First-principles data

ordered Mo<sub>3</sub>Sb<sub>0.5</sub>As<sub>0.5</sub> (Pm-3, no. 200)
functional: SevenNet-0 (machine-learned potential)
compression modulus: 213 GPa

Ti2WCu (P4/mmm), neutral W vacancy, 32-atom cell
functional: BEEF-vdW
DOS near E<sub>F</sub> (about ±0.4 eV): 1.071 states/eV per atom